DFT results

| Compound | Symmetry | Theory | Remark | ΔHf [eV/atom] |
|---|---|---|---|---|
| ZrHfS2Se2 | P-3m1 | rev-vdW-DF2 | doubtful: it includes the strain energy of another functional's geometry | -1.56 |